Computed values

At the DFT (r2SCAN) level, Cu2ZnSiSe4 in I-4, #82 shows a band-gap shift per unit pressure of 67.0 meV/GPa, a computed volumetric deformation potential of the energy gap of -4.78 eV, a computed direct-gap volume deformation potential aV of -4.78 eV and a hydrostatic bulk modulus of 71.3 GPa.
At the DFT (r2SCAN) level, Ca4YIn5 in P4/mmm, #123 shows an ε2^inter(0.5 eV) of 38, an ε2^inter(0.75 eV) of 20, an ε2^inter(1 eV) of 17, an ε2^inter(1.25 eV) of 19, an ε2^inter(1.5 eV) of 20 and an ε2^inter(2 eV) of 19.